First-principles data

Ge (germanium) (No. 227), nitrogen replacing germanium at the intrinsic stacking fault on the (111) plane, q = +1, with respect to the same defect in the bulk by HSE06 on r2SCAN geometries (VASP) (remark: not checked against measurements) -> relative energy of the site with local hexagonal stacking at a distance of 0.4 Å from the middle of the fault -0.026 eV, relative energy of the site with local hexagonal stacking at a distance of 2.9 Å from the middle of the fault 0.024 eV, E_site at d = 3.7 Å from the fault center (cubic layer) -0.019 eV
Si (silicon) (No. 227), bismuth on a silicon site at a coherent twin boundary (CTB) on (111), charge state 0, carrier included as in heavily doped material, relative to the bulk site by HSE06 on r2SCAN geometries (VASP) (remark: not checked against measurements; the cell has little or no gap) -> relative energy of the site with local hexagonal stacking at a distance of 1.2 Å from the middle of the fault -0.046 eV, E_site at d = 2.0 Å from the fault center (cubic layer) -0.052 eV
GaAs (gallium arsenide) (No. 216), H interstitial at the (111) CTB, rotation-related twin domains, q = +1, E − E_bulk, with E_bulk at its most stable bulk site on the polar boundary's lower-energy side by r2SCAN (VASP) (remark: not checked against measurements; uncertain by about 0.005 eV from the potential step across the fault) -> defect site energy at a distance of 4.9 Å from the central plane of the fault in the cation-face direction (coordination: 1 As) 0.004 eV, site energy E_site for a position adjacent to 1 As and offset 5.9 Å from the middle of the fault toward the anion-polar face 0.519 eV
SiC (silicon carbide) (No. 186), substitutional P on the C site at the (5,3) triple Shockley stacking fault on the (0001) plane, 4H, Zhdanov sequence running toward the Si face, q = +1, with respect to the same defect at the bulk cubic site on the polar fault's low-energy side by HSE06 on r2SCAN geometries (VASP) (remark: not checked against measurements; uncertain by about 0.01 eV from the potential step across the fault) -> E_seg (cubic stacking, 0.9 Å from the fault midplane toward the cation face) 0.228 eV, E_site (cubic stacking, 1.6 Å from the fault midplane toward the anion face) 0.166 eV, E_site (cubic stacking, 4.1 Å from the fault midplane toward the anion face) 0.100 eV